Simulation summary

| Crystal | System | Functional | Remark | ¹⁷O quadrupolar coupling constant C_Q [MHz] | Electric field gradient asymmetry parameter |
|---|---|---|---|---|---|
| non-crystalline InGaZnO4 formed by cooling at 3 kelvin per picosecond | O atom (bonded to 2 In and 2 Zn; 3.62 Å from the defect) at interstitial H (charge -1; as H on metal; nearest metals Ga at 1.6 Å, Zn at 2.0 Å, Ga at 2.7 Å, Ga at 2.8 Å and Zn at 3.0 Å) | r2SCAN | such values missed their lab check; a learned potential made the glass; usually not the lowest form at this charge | -2.32 | 0.28 |